La$_2$Zn$_2$SiGe (C2/m, no. 12) by r2SCAN => average distance from Si to its 3 nearest neighbors 2.417 angstrom, average distance from Ge to its 3 nearest neighbors 2.467 angstrom